Crystal; Case; Method; Remark; Result
non-crystalline HfO2 carrying 6.7 fluorine atoms per nm² of surface; "N atom (bonded to 2 C and Hf, and to Hf of the surface; one of 2 alike) of intact adsorbed HfCp(NMe2)3, θ = 0.84 nm⁻²"; HSE06 ΔSCF on r2SCAN+rVV10 geometries; "not checked against measurements; one small patch, and a learned potential made the glass; the surface is metastable, as it has a lower form"; N 1s core-level shift (CLS) vs. N bonded to 2 C and Hf in gas-phase CpHf(NMe2)3, averaged over 3 such atoms 1.14 eV
monoclinic ZrO2(-111) hydroxylated to 4.5 bridged OH groups/nm²; "N atom (in C7H12HfNO; bonded to 2 C and Hf, and to Zr of the surface) of the adsorbed product of the step O-Hf(C5H5)(NMe2)2* + H2O → O-Hf(C5H5)(NMe2)(OH)* + HNMe2 (earlier: HfCp(NMe2)3 binds at O-H and loses NMe2 as HNMe2), θ = 0.75 nm⁻²"; PBEsol ΔSCF on r2SCAN+rVV10 geometries; "not checked against measurements; the product may have lower forms"; N 1s core-level shift (CLS) vs. N bonded to 2 C and Hf in gas-phase CpHf(NMe2)3, averaged over 3 such atoms -0.01 eV
gallium nitride; complex formed by a H interstitial defect and substitutional In on the Ga site, charge -1, atom: N with 3 Ga at 1.89 to 1.95 Å and 1 In at 2.14 Å, 2.1 Å from the defect; PBEsol ΔSCF on r2SCAN geometries; such values missed their lab check; N 1s BE shift vs. pristine crystal -0.97 eV